First-principles data

the W adatom on Si-terminated C11b WSi2(101), ideal cut, lowest-energy termination
functional: DFT (r2SCAN)
remark: this method missed its lab check on pure metals' adatoms; a lower path may exist; uses lower magnetic states in which it wasn't relaxed; this ideal face wouldn't be stable in equilibrium; may not be converged with the cell's size
diffusion activation energy Q = E_f + Em across [010], stoichiometric crystal at 300 °C: 4.28 eV